amorphous InGaZnO_x (In/Ga/Zn molar ratio 1/3/2), O atom (bonded to 2 In and 1 Ga; 3.37 Å from the defect) at interstitial H (charge +1; as a hydroxyl; nearest metals Zn at 2.5 Å, In at 2.7 Å, Zn at 2.8 Å, Ga at 3.0 Å and Zn at 3.0 Å) / DFT-r2SCAN (remark: such values missed their lab check; a learned potential made the glass) / nuclear quadrupole coupling constant C_Q of ¹⁷O 5.36 MHz / EFG tensor asymmetry 0.24
ZnCl* → Zn* + Cl* on Ru(0001) / harmonic transition-state theory on optB88-vdW//rev-vdW-DF2 (remark: the same calculation in rev-vdW-DF2 missed its lab check on barriers) / decadic logarithm of the forward rate coefficient in s⁻¹ at 200 °C 11.8 / decadic logarithm of the forward rate coefficient in s⁻¹ at 300 °C 11.8 / decadic logarithm of the forward rate coefficient in s⁻¹ at 400 °C 11.8 / log10 of the reverse reaction rate per site in s⁻¹ at unit coverages and 300 °C 7.9
amorphous Al₂O₃ film on amorphous In₃GaZn₂O₈, O atom (bonded to 1 H at 1.00 Å and 2 Al at 1.80 to 1.83 Å; bonded to the added H; 2.0 Å into the amorphous Al2O3 from the interface) at an O vacancy with added 2 H (charge +4; 0.3 Å into the amorphous In3GaZn2O8 from the interface) in a stack / PBEsol ΔSCF on HSE06 geometries (remark: atoms' shifts narrowly missed their lab check; one small model of the interface; includes a wider rearrangement of the stack; the passivant doesn't stay bonded at the defect; a lower structure may be missing; includes this model's interface dipole) / O 1s chemical shift from the average binding energy in the bulk-like region of the amorphous In₃GaZn₂O₈ in the absence of the defect 3.08 eV / O 1s core-level shift in the initial-state approximation, relative to the average for atoms inside the amorphous In₃GaZn₂O₈ in the absence of the defect 1.31 eV / O 1s CLS, screening part (ref. mean line inside defect-free a-In₃GaZn₂O₈) 1.77 eV
gas-phase reaction Sn(dmap)2 + H2O → Sn(OH)(dmap) + Hdmap, dmap: 1-dimethylamino-2-propoxo / PBE0-D3(BJ) (remark: not checked against measurements; the saddle lies below the separated products; the barrier from the reactants' complex may be much higher) / enthalpy of activation, ΔH‡, at T = 298 K for a single step, with separated reactants as the zero of enthalpy 29.4 kJ mol⁻¹ / entropic term ΔS‡ of the one-step barrier at 298 K and 1 bar, measured from separated reactants -156 J/(mol K)
w-GaN:La with La at 33.3% of cation sites, single-domain (0001) epitaxial film, 0% biaxial strain, alloy modeled by one Ga₃₂La₁₆N₄₈ SQS / r2SCAN+rVV10 (remark: not checked against measurements) / stiffness tensor element c11 174 GPa / stiffness tensor element c12 101 GPa / stiffness tensor element c13 102 GPa / stiffness tensor element c33 211 GPa / stiffness tensor element c44 34 GPa
an isolated pair of neutral Ca and Kr atoms, lowest electronic state found, relative to the separate atoms / scalar-relativistic CCSD(T) (remark: not checked against measurements) / pair interaction energy at an interatomic distance of 2.8 Å 0.530 eV / pair interaction energy at an interatomic distance of 3 Å 0.354 eV / pair interaction energy at an interatomic distance of 3.25 Å 0.220 eV / pair interaction energy at an interatomic distance of 3.5 Å 0.134 eV / pair interaction energy at an interatomic distance of 3.75 Å 0.076 eV / pair interaction energy at an interatomic distance of 4 Å 0.038 eV
the aqueous oxidation of the Ge-Si bond of Ge(SiH3)(OH)2-SiH3 (a cluster model of SiGe) by HOCl, 3 further explicit waters, etchant at 1 mol/L, multistep oxidation / ωB97M-V/SMD//B3LYP-D4 (remark: this method missed its lab check) / relative electronic energy of the pre-reactive complex (separated reactants set to zero) -44.0 kJ mol⁻¹ / electronic energy of the first transition state (Si–O bond formation with 2 hydrogen transfers) with respect to the isolated reactants 14.6 kJ mol⁻¹ / electronic energy of the first intermediate relative to the separated reactants (with the bond whole) -11.6 kJ/mol / relative electronic energy of TS2 (H transfer, separated reactants as zero) -11.3 kJ mol⁻¹ / electronic energy of the second intermediate relative to the separated reactants (with the bond whole) -28.2 kJ/mol / electronic energy of the third transition state relative to the separated reactants (Ge-O forms, Ge-Si breaks and O-Cl breaks) 2.9 kJ/mol
antipolar o-Hf₀.₅Zr₀.₅O₂ (Pbca) with 6.25% Lu cation substitution compensated by 1.56% vacancies on the O sublattice, fully relaxed Hf₁₅Zr₁₅Lu₂O₆₃ supercell, one special quasi-random structure / HSE06 on r2SCAN+rVV10 geometries (remark: not checked against measurements) / energy relative to the polar orthorhombic Pca2_1 phase -7.3 meV per formula unit
HfAuGa intermetallic [P6̄m2, No. 187], r²SCAN geometry / r2SCAN+SOC + Boltzmann transport with a constant relaxation time (remark: the same calculation in r2SCAN missed its lab check on Hall coefficients for a constant mean free path; the mean Hall coefficient's sign depends on the scattering that is assumed) / ordinary Hall effect (OHE) coefficient in a weak a-axis magnetic field at 295 K (negative for electrons) 18.8 ×10⁻¹⁰ m³/C / low-field ordinary Hall coefficient RH at 295 K for B ∥ c 44.3 ×10⁻¹⁰ m³/C / low-field ordinary Hall constant at 295 K, averaged over field directions (positive if hole-like) 27.3 ×10⁻¹⁰ m³/C
amorphous TiO2 with 4.1 OH per nm², tricarbonyl(trimethylenemethane)ruthenium adsorbed on a full inhibitor layer of butylphosphonic acid (bound by BuPO3H2 + OH* → PC4H10O3* + H2O; 3.4 per nm²), 1.46 nm² cell / ωB97M-V//r2SCAN+rVV10 (remark: not checked against measurements; one patch of a glass that a learned potential made) / molecular E_ads, negative for exothermic adsorption -0.79 eV
an isolated pair of neutral N and Pd atoms, lowest electronic state found, classical scattering by the repulsive part of the potential, by centre-of-mass energy / scalar-relativistic CCSD(T) (remark: not checked against measurements) / transport cross section at 100 eV 2.46 Å² / transport cross section at 300 eV 1.51 Å² / transport cross section at 1000 eV 0.772 Å² / transport cross section at 3000 eV 0.346 Å²
a 6-atom Co cluster on α-cristobalite SiO2(101) with 4.9 Si-CH3 per nm², lowest form found, unreacted with the surface / DFT-PBEsol (remark: the same calculation in r2SCAN+rVV10 missed its lab check; may include a change of the surface itself; rests on an intact structure that is metastable against reacting with the surface) / energy cost of splitting off one atom as an isolated adatom 4.54 eV
gaseous Si(OH)(OEt)3, name: triethoxy(hydroxy)silane / r2SCAN-D4//ωB97X-D3(BJ) (remark: not checked against measurements) / vertical ionization energy 9.21 eV / adiabatic ionization energy 8.96 eV
gaseous Si(iPr)F3, name: trifluoro(isopropyl)silane / r2SCAN-D4//ωB97X-D3(BJ) (remark: not checked against measurements) / vertical ionization energy 10.89 eV / adiabatic ionization energy 9.88 eV
dissociation of adsorbed SiHCH₂CHCH₂ into adsorbed SiCH₂CHCH₂ and H on the Co/Si-terminated CoSi₂(110) surface / harmonic transition-state theory on r2SCAN+rVV10//rev-vdW-DF2 (remark: the same calculation in rev-vdW-DF2 missed its lab check on barriers; the saddle has no imaginary mode on a rigid slab) / log10 of the reverse reaction rate per site in s⁻¹ at unit coverages and 300 °C 8.1
bare W(110) surface, reaction Hf(NMe2)4 → Hf(NMe2)3* + NMe2* (Hf(NMe2)4 = tetrakis(dimethylamido)hafnium), supercell area 1.13 nm², p_gas = 10 Pa / transition-state theory on optB88-vdW//r2SCAN+rVV10 (remark: r2SCAN+rVV10 missed its lab check on sticking probabilities; a higher saddle may lie on the way; the product can fall back, so it assumes a further step that takes 1 s; with estimated vibrations) / common logarithm of the net per-site reaction rate in s⁻¹ at 150 °C, competition from other reactions ignored 3.8 / common logarithm of the net per-site reaction rate in s⁻¹ at 250 °C, competition from other reactions ignored 3.2 / common logarithm of the net per-site reaction rate in s⁻¹ at 350 °C, competition from other reactions ignored 2.8 / common logarithm of the net per-site reaction rate in s⁻¹ at 450 °C, competition from other reactions ignored 2.5